When F_O (site 7 of 7) in La₂Zr₂GeO₉ (space group C2/m) (substitution level 1/18) is calculated with DFT (PBEsol), the energy of substitution is 0.96 eV.

When La_Sr (12-fold site) in Sr-In compound Sr₃In₁₁ (space group C2/m) (substitution level 1/6) is calculated with vdW-DF-cx (remark: doubtful: it includes the strain energy of another functional's geometry), the energy of substitution is 0.10 eV.

When a vanadium substitutional on scandium in AlB2-type scandium diboride (substitution level 1/8) is calculated with BEEF-vdW, the energy of substitution is 0.18 eV.

When W_In in CuAu-ordered copper indium sulfide (space group P-4m2) (substitution level 1/8) is calculated with DFT (PBEsol), the energy of substitution is 2.44 eV.

When Ga_Zn (site 1 of 5) in MgZn₅SeTe₅ (space group P1) (substitution level 1/10) is calculated with DFT-LDA (remark: doubtful: it includes the strain energy of another functional's geometry), the energy of substitution is 0.71 eV.

We ran r2SCAN meta-GGA on Au_Co in Ta-Co-Al compound TaCo₂Al (space group Fm-3m) (substitution level 1/16) and found that its energy of substitution is 1.42 eV.

When F_O (site 1 of 3) in rubidium scandium chromium oxide RbScCr₂O₈ (space group C2/m) (substitution level 1/24) is calculated with r2SCAN meta-GGA, the energy of substitution is -0.82 eV.

We ran r2SCAN+D3(BJ) on Na_Mg (site 1 of 3) in modified spinel magnesium orthosilicate (substitution level 1/8) and found that its energy of substitution is 4.81 eV.

We ran rMS-RPBEl on Sb substituting for Pd in PdF2 (space group Pa-3) (1 in 8) (remark: doubtful: it includes the strain energy of another functional's geometry) and found that its energy of substitution is -4.17 eV.

We ran SCAN+rVV10 on Zn_Tl in thallium rhenium chloride Tl₂ReCl₆ (space group Fm-3m) (substitution level 1/8) (remark: not the ground state; doubtful: it includes the strain energy of another functional's geometry) and found that its energy of substitution is 2.57 eV.

When Fe substituting for Ge in ZrGeO4 (space group I41/a) (1 in 8) is calculated with r2SCAN meta-GGA, the energy of substitution is 2.00 eV.

We ran rev-vdW-DF2 on Cd_Ca in Ca-Mg-Y-Au compound CaMgY₂Au₄ (space group R-3m) (substitution level 1/4) (remark: doubtful: it includes the strain energy of another functional's geometry) and found that its energy of substitution is 0.59 eV.

When Sn substituting for Ti (site 1 of 4) in Ti4VC2N3 (space group R3m) (1 in 16) is calculated with r2SCAN+SOC, the energy of substitution is 6.94 eV.

When Mg_Ag in Y-Rh-Ag compound Y₅Rh₂Ag (space group Fmmm) (substitution level 1/4) is calculated with r2SCAN+SOC (remark: doubtful: it includes the strain energy of another functional's geometry), the energy of substitution is 0.73 eV.

We ran HSE06 hybrid DFT on In_Ga in Ni-Ga-Sn compound NiGaSn (space group F-43m) (substitution level 1/8) and found that its energy of substitution is 0.33 eV.

We ran PET-OMAD-S (machine-learned potential) on Sn_In in Sr-Au-In compound Sr₂AuIn₆ (space group P-3m1) (substitution level 1/36) and found that its energy of substitution is -0.10 eV.